DFT results

1. L12 LuAl3 in Pm-3m, +2% biaxial strain in the (001) plane, other dimensions held: PBEsol (remark: without LO-TO splitting) maximum zone-center phonon frequency (no LO-TO splitting) 273 cm⁻¹